DFT results

Ir(MeCp)(cod) adsorbed on Ir(111) precovered with 5.6 NH per nm², 1.61 nm² cell, cod: 1,5-cyclooctadiene
functional: rev-vdW-DF2
remark: the layer has a lower arrangement that the search missed; the search may have missed a lower arrangement of the layer
longest intra-adsorbate Ir-C bond length: 2.30 Å
longest C-C bond length in the adsorbate: 1.54 Å